When a (110)-cut slab of Ni2W (parent-cubic {111} orientation, thickness of about 11 Å, with replacement of the outermost nickel by palladium) is calculated with SOGGA, the electronic density of states near the Fermi level (within about 0.2 eV) is 0.706 states/eV per atom.
We ran HSE on the (010) face of MoTa2W4 (Cm) (6.7 Å thin film) and found that its electronic density of states near the Fermi level (within about 0.2 eV) is 0.707 states/eV per atom.
When Mg2TiZr (P4mm) is calculated with LDA, the electronic density of states near the Fermi level (within about 0.2 eV) is 0.682 states/eV per atom and the avg. Fermi velocity vF is 3.211 10⁵ m/s.
When the (110) surface of CrTaC2 (P4/mmm) (10.8 Å film) is calculated with HISS, the electronic density of states near the Fermi level (within about 0.2 eV) is 0.148 states/eV per atom, the DOS spin polarization near EF is 35.07 % and the maximum spin magnetic moment on a single atom is 2.595 Bohr magnetons.
We ran HSE on the (010) face of Mg2Rh3Si (Cmmm) (6.3 Å thin film) and found that its electronic density of states near the Fermi level (within about 0.2 eV) is 0.196 states/eV per atom.
When NiRh4 (Immm) is calculated with LDA, the electronic density of states near the Fermi level (within about 0.2 eV) is 1.505 states/eV per atom.
When the (10-10) face of AuIr2Mg3Y3 (P-62m) (12.7 Å thin film) is calculated with HSE, the electronic density of states near the Fermi level (within about 0.2 eV) is 0.502 states/eV per atom.
We ran HSE on SrLaSi3 (Cmcm) and found that its electronic density of states near the Fermi level (within about 0.2 eV) is 0.416 states/eV per atom.
We ran r²SCAN on CoPd2Sc4Zn (R-3m) and found that its electronic density of states near the Fermi level (within about 0.2 eV) is 0.570 states/eV per atom.
We ran r2SCAN+SOC on V2Ir3Zn (P4/mmm) and found that its electronic density of states near the Fermi level (within about 0.2 eV) is 0.882 states/eV per atom.
When the (11-20) face of AsScTeY (R3m) (8.0 Å thin film) is calculated with r²SCAN, the electronic density of states near the Fermi level (within about 0.2 eV) is 0.445 states/eV per atom.
We ran LDA on the (110) face of Hf2InMn (P4/mmm) (8.9 Å thin film) and found that its electronic density of states near the Fermi level (within about 0.2 eV) is 0.880 states/eV per atom.
When the (100) face of HfO8Ti2W (Cmmm) (9.9 Å thin film) is calculated with r2SCAN+D3(BJ)-ATM (remark: doubtful: the cells may differ in a second way, such as a distortion that only some of them made, so their differences needn't come from the stated change), the electronic density of states near the Fermi level (within about 0.2 eV) is 0.367 states/eV per atom.
We ran HSE on the (100) face of Cu3O5Sr2 (Cmmm) (3.9 Å thin film) and found that its electronic density of states near the Fermi level (within about 0.2 eV) is 0.306 states/eV per atom.
When the (100) face of Cu2Sc2Zn (P4/mbm) (10.5 Å thin film) is calculated with GGA-PBEsol, the electronic density of states near the Fermi level (within about 0.2 eV) is 0.850 states/eV per atom.
We ran HSE on AlCuIrZr (F-43m) and found that its electronic density of states near the Fermi level (within about 0.2 eV) is 0.574 states/eV per atom and its avg. Fermi velocity vF is 4.336 10⁵ m/s.
When a (11-20) film of PdSe (about 11 Å thick) is calculated with mBEEF, the electronic density of states near the Fermi level (within about 0.2 eV) is 0.433 states/eV per atom.
We ran MGGAC on B2IrLa2N2Rh (P-4m2) and found that its electronic density of states near the Fermi level (within about 0.2 eV) is 0.198 states/eV per atom.
We ran GGA-PBEsol on the (110) face of AlNi2Ta (Fm-3m) (8.4 Å thin film) and found that its electronic density of states near the Fermi level (within about 0.2 eV) is 0.743 states/eV per atom.
When the (110) face of CuFeZr3 (C2/m) (9.1 Å thin film) is calculated with HSE, the electronic density of states near the Fermi level (within about 0.2 eV) is 0.637 states/eV per atom.
We ran GGA-PBEsol on the (11-20) surface of Ti4Co3Pd (R-3m) (4.2 Å film) and found that its electronic density of states near the Fermi level (within about 0.2 eV) is 0.923 states/eV per atom and its maximum spin magnetic moment on a single atom is 0.000 Bohr magnetons.
We ran GGA-PBEsol on the (001) face of CeSbSc (I4/mmm) (8.1 Å thin film) and found that its electronic density of states near the Fermi level (within about 0.2 eV) is 3.951 states/eV per atom, its DOS spin polarization near EF is 70.54 % and its maximum spin magnetic moment on a single atom is 1.224 Bohr magnetons.
When the (010) face of Ta11W (Cmmm) (6.9 Å thin film) is calculated with HISS, the electronic density of states near the Fermi level (within about 0.2 eV) is 0.971 states/eV per atom.
We ran rVV10 on a sheet of HfSnSSe3 (Pm) (1 layer) and found that its electronic density of states near the Fermi level (within about 0.2 eV) is 0.193 states/eV per atom.